{"compound": "ZrHfSe₄", "space_group": "P3̄m1", "method": "DFT (PBE)", "computed gap between filled and empty levels [eV]": 0.138}
{"compound": "WGeSi", "system": "(110) film, about 12 Å thick, with Ta for the outermost Ge", "method": "DFT (PBE)", "density of states within about 0.2 eV of the Fermi level [states/eV per atom]": 0.512}
{"compound": "NiCoHfSi₂", "space_group": "I4̄m2", "system": "(100) surface, 3.7 Å thick", "method": "RPBE", "density of states within about 0.2 eV of the Fermi level [states/eV per atom]": 0.577}
{"compound": "AgCuBr2", "space_group": "R3m", "system": "(11-20) surface, 8.4 Å film", "method": "DFT (PBE)", "mean distance to the nearest neighbour [Å]": 2.480, "distance between the film's outermost nuclei [Å]": 7.081, "shortest distance between two atoms [Å]": 2.396}
{"compound": "NbSiC₂", "space_group": "P6₃mc", "system": "neutral Si antisite on the Nb site, 32 atoms/cell", "method": "vdW-DF-C09", "density of states within about 0.4 eV of the Fermi level [states/eV per atom]": 0.365}
{"compound": "cubic lithium iodide", "system": "Br dopant on an I site, 1 of 16 replaced", "method": "DFT (r2SCAN)", "lattice constant a [Å]": 5.966, "mean distance from the doped site to its 6 nearest neighbours [Å]": 2.865}
{"compound": "PdPtGeSi", "space_group": "Pmn2₁", "system": "(100) surface, 7.1 Å thick", "method": "DFT (LDA)", "density of states within about 0.2 eV of the Fermi level [states/eV per atom]": 0.387}
{"compound": "HfZr2CN2", "space_group": "Immm", "system": "(010) surface, 4.6 Å film", "method": "PET-MAD-S 1.6 (machine-learned potential)", "surface energy [J/m2]": 1.81}
{"compound": "NbTaC₂", "space_group": "P6̄m2", "system": "(112̄0) surface, 6.2 Å thick", "method": "MACE-MPA-0 (machine-learned potential)", "surface energy [J/m2]": 2.70}
{"compound": "Mo6SbS8", "space_group": "R-3", "system": "Cl substituting for S (next to 4 Mo), 6.25% Cl", "method": "DFT (PBEsol)", "lattice constant a [Å]": 9.124, "lattice constant c [Å]": 11.12, "mean distance from the doped site to its 4 nearest neighbours [Å]": 2.521, "change in volume per atom [%]": 1.324}
{"compound": "Pd4Te5Se3", "space_group": "R3", "method": "DFT (LDA)", "density of states within about 0.4 eV of the Fermi level [states/eV per atom]": 0.526, "energy of mixing from PdTe2 and PdSe2 in the Pa-3 structure [meV/atom]": 6.337}
{"compound": "ZrSiO₄ (zirconium silicate)", "space_group": "F4̄3m", "system": "(110) surface, 5.8 Å thick", "method": "DFT (PBEsol)", "electron affinity [eV]": 4.16}
{"compound": "ZnMgO₂", "space_group": "R3m", "system": "Li dopant on a Mg site, biaxial ε∥ = +0.8% in (0001) ({111} in cubic indices), 25% Li", "method": "DFT (PBE)", "lattice constant a [Å]": 3.297, "lattice constant c [Å]": 15.74, "mean distance from the doped site to its 4 nearest neighbours [Å]": 2.031, "change in volume per atom [%]": -0.528}
{"compound": "AlGaO₃", "space_group": "R3c", "system": "(112̄0) surface, 7.4 Å thick", "method": "PBE+D3", "ionization energy [eV]": 7.01}
{"compound": "CdSeO3", "space_group": "Pnma", "method": "hybrid DFT (HSE06)", "computed band gap [eV]": 4.72}
{"compound": "ZnS (zinc sulfide)", "space_group": "Cm", "system": "P dopant on a S site (site 4 of 5), 1 of 15 replaced", "method": "vdW-DF-cx", "remark": "doubtful: it includes the strain energy of another functional's geometry", "substitution energy [eV]": 2.70}
{"compound": "In₄AsP₃", "space_group": "P4̄3m", "system": "neutral P vacancy defect, 32 atoms/cell", "method": "DFT (r2SCAN)", "mean outward shift of the defect site's first shell of neighbours [Å]": -0.252, "largest shift of a host atom [Å]": 0.380}
{"compound": "Sn₆AgCuAu₄", "space_group": "P3m1", "method": "DFT (LDA)", "remark": "doubtful: it includes the strain energy of another functional's geometry", "energy of mixing from Au2CuSn3 and Au2AgSn3 in the P-6m2 structure [meV/atom]": 0.746}
{"compound": "MgCaH₄", "space_group": "P2₁/m", "system": "(100) surface, 11.5 Å thick", "method": "HSE06+D3(BJ)", "electron affinity [eV]": 2.81}
{"compound": "LuYPCl", "space_group": "R3m", "method": "PET-OMAD-S (machine-learned potential)", "remark": "doubtful: it relaxed to a cell whose proportions differ from the given one's by over 8%", "volume [Å³/atom]": 21.3}
{"compound": "Ge₅HfN₈", "space_group": "I4̄", "system": "Sb dopant on a Ge site (site 2 of 2), 1 of 10 replaced", "method": "SCAN", "net spin moment of the cell [μB]": 0.925, "largest spin moment on one atom [μB]": 0.185}
{"compound": "LaSi2TaO8", "space_group": "I-4m2", "system": "(100) surface, 3.4 Å film", "method": "DFT (PBEsol)", "electron affinity [eV]": 4.86}
{"compound": "TiSiGe", "space_group": "P2/c", "system": "(001) surface, 6.3 Å thick", "method": "SevenNet-l3i5 (machine-learned potential)", "surface energy [J/m2]": 1.55}
{"compound": "Cr2MoSi", "space_group": "Ama2", "method": "DFT (PBE)", "formation energy [eV/atom]": -0.28}